Computed values

## CsSb$_{4}$O$_{6}$Cl (P6/mmm, hexagonal)
r²SCAN+rVV10 results
net moment: 0.0 μB/atom

## N2O3 (P21/m)
r²SCAN+D4 results
net moment: 0.0 μB/atom